| crystal | case | method | remark | core-level C 1s binding-energy shift (relative to C bonded to 3 H and C in gaseous BuSH, after adding the adsorbate-free surface's work function) [eV] |
|---|---|---|---|---|
| bare W(110) | C atom (in C4H9S; bonded to 3 H and C) of reacted BuSH (split into C4H9S (on W) and H (on W)), coverage 0.88 per nm² | PBEsol ΔSCF on r2SCAN+rVV10 geometries | not checked against measurements; other products may be lower | -1.02 |